DFT results

According to PBE0-D3(BJ), the gas-phase reaction ZnEt2(py) → ZnEt2 + pyridine (py: pyridine) has a d_reactant(Zn-N), leaving ligand of 2.331 angstrom, a total Wiberg-Mayer bond order to the leaving ligand of 0.09, a relaxed bond stiffness (inverse compliance) of the bond being cleaved of 22 N/m, a net charge on the dissociating ligand in the undissociated reactant from Bader analysis of 0.06 e and an electronic bond dissociation energy without fragment relaxation of 57 kJ mol⁻¹.